Br₆InMgNa (#163) by r²SCAN+rVV10 -> me* (∥ ab) 0.56 m_e, electron effective mass along c 0.74 m_e
Ca₇Mg₂N₆ (#12) by r²SCAN -> avg. Bader charge (Ca) 1.38 e, avg. Bader charge (Mg) 1.64 e, avg. Bader charge (N) -2.15 e
C₁₈H₁₂FeN₅O₃ (#4) by r²SCAN+rVV10 -> C–H nearest-neighbor distance 1.08 Å, O–N nearest-neighbor distance 1.18 Å, C–O nearest-neighbor distance 1.23 Å, C–N nearest-neighbor distance 1.33 Å, Fe–N nearest-neighbor distance 1.67 Å
Br₅Cs₃Rb₂ (#12) by r²SCAN+rVV10 -> per-atom electron population of the occupied Cs(5p) states 6.0, normalized first moment of the occupied Cs 5p projected density of states about the VBM -6.25 eV, per-atom electron population of the occupied Rb(4p) states 6.0, normalized first moment of the occupied Rb 4p projected density of states about the VBM -8.74 eV, per-atom electron population of the occupied Br(4p) states 5.8, normalized first moment of the occupied Br 4p projected density of states about the VBM -0.31 eV
AgBr₈CsFe₂ (#147) by r²SCAN+U+rVV10 -> formation energy from the elements -0.89 eV per atom
Ag₂Ca₃Ga₄ (#12) by r²SCAN -> ε2^inter(0.5 eV) 42, ε2^inter(0.75 eV) 32, ε2^inter(1 eV) 20, ε2^inter(1.25 eV) 19, ε2^inter(1.5 eV) 34, ε2^inter(2 eV) 24
IrSe2 (Pnma) by r²SCAN -> unscreened Drude plasma frequency ħω_p 2.27 eV, minimum unscreened ħω_p over polarizations 0.84 eV, lowest plasmon frequency 22.10 eV, solar-weighted absorptance of an optically thick sample 54 %, luminous transmittance T_lum for a 10 nm thin film 29 %, width of the hyperbolic frequency range 0.20 eV
Ge₂Ni₉V (#123) by r²SCAN -> V-site Vzz 1.46 ×10²¹ V/m², ηQ(V) 0.00, V quadrupolar coupling magnitude 1.83 MHz, max. NQR freq. (V) 0.392 MHz, Ge-site Vzz 0.75 ×10²¹ V/m², ηQ(Ge) 0.00
HfNa₂O₁₂Te₃ (#166) by r²SCAN -> mean atomic volume 15.1 A^3/atom
SrEuAl3O7 (Cmm2) by r²SCAN shifted to the HSE06 gap -> n∞ 1.71, optical permittivity ε_opt 2.92, refractive index at a wavelength of 589 nm 1.74, birefringence in the long-wavelength limit 0.052, birefringence Δn at 589 nm 0.065, V-number 22
NbMn4Pt15 (P4/mmm) by r²SCAN -> calculated electronic band gap 0.00 eV
Cl₂CuK₂O₄S (#62) by r²SCAN -> effective density of states for holes at T = 300 K 6.9e+20 cm⁻³, ΔE to next VB (same spin) 0.00 eV, energy spacing ΔE between the α- and β-spin valence-band tops 0.04 eV
RbMn2PuBr8 (P-3) by r²SCAN+U -> avg. Bader charge (Rb) 0.90 e, avg. Bader charge (Mn) 1.31 e, avg. Bader charge (Pu) 1.96 e, avg. Bader charge (Br) -0.69 e
I₂La₂S (#166) by r²SCAN+rVV10 -> width of the hyperbolic frequency range 0.87 eV, mean ε2 over 800–2500 nm (interband only, no Drude term) 15
MnSe₈Ti₄ (#216) by r²SCAN -> magnetization M 0.54 μB per atom
C10H6CrO5 (P-1) by r²SCAN+rVV10 -> distance to the convex hull 338 meV per atom, cohesive energy of the solid 5.39 eV per atom, crystallographic density Dx 1.84 g/cm3